First-principles data

Task: estimate the B3LYP-D4/C-PCM result for the second transition state in the aqueous cleavage of the Ge-Ge bond of Ge(OGeH3)3-GeH3 (a cluster model of germanium under its native oxide) by water (3 further explicit waters, in pure water, associative path; at this point: Ge-Ge breaks).
Answer: Ge–Ge distance to the leaving group 3.325 Å and imaginary frequency magnitude 94 1/cm